DFT results

r2SCAN run on Ag2Cu3 [P4/nmm] finished: volume per atom = 14 Å³ per atom
PET-OMAD-S (machine-learned potential) run on Hg2Zn3Te5 [R3m] finished: formation energy per atom = -0.3 eV/atom
HSE06 run on CdAl2Te4 [P-42m], Zn_Al, 1 in 8 finished: energy of substitution = 1.2 eV
HSE06 run on Sr2ZnGa3Al4 [P-4m2], Cd_Ga (4-fold site), 1 in 12 finished: energy of substitution = 0.5 eV
PBEsol run on Mn5FeCo4 [P4/mmm] finished: net spin moment = 1.9 μ_B/atom
PBEsol run on ZnTiO3 [P-1], (100) facet, 9.9 Å film finished: valence band maximum below the vacuum level = 6.6 eV
r2SCAN+SOC run on Mg2LaZn2Sn2 [R-3m], (11-20) facet, 9.4 Å film finished: electron work function = 3.9 eV
rev-vdW-DF2 run on Sc5As2Se2 [Cmce], Sc-site vanadium (next to 4 As and 2 Se), 1 in 20 finished: density of states within about 0.4 eV of the Fermi energy = 0.750 states/eV per atom